formula & system & method & remark & result \\
\hline
bare tetragonal SrTiO3(001), SrO-ended & ordered monolayer of the thiol C4H10S (R-SH → RS* + H*, R = butyl, H* on a surface anion) & BEEF-vdW on rev-vdW-DF2 geometries & not checked against measurements; a small difference, which magnifies errors; at one density or more, protons moved, so the layer isn't quite the equation's product & ΔE per added molecule (3.30 → 4.95 molecules/nm², ΔE < 0 favorable) -0.9 eV \\
uncovered (110) surface of TiO$_{2}$ with the rutile structure & ordered monolayer of the sulfonic acid C8H18O3S (R-SO3H → RSO3* + H*, R = octyl, H* on a surface anion) & r²SCAN+rVV10 on rev-vdW-DF2 geometries & not checked against measurements; sensitive to the slab's thickness; a small difference, which magnifies errors; at one density or more, not every molecule is bonded to the surface; at one density or more, protons moved, so the layer isn't quite the equation's product & ΔE per added molecule (3.49 → 5.23 molecules/nm², ΔE < 0 favorable) -1.4 eV \\